First-principles data

## amorphous ternary oxide containing indium and gallium in a mole ratio of 2 to 1, 13 O atoms (those within 4 Å of the defect) at an O vacancy (charge 0; the missing O was bonded to 4 In; nearest metals In at 1.6 Å, In at 2.2 Å, In at 2.2 Å, In at 2.6 Å and In at 3.6 Å)
r²SCAN results
remark: not checked against measurements; a learned potential made the glass
mean O 1s binding energy shift in the initial-state approximation, relative to the same atoms without the defect: 0.08 eV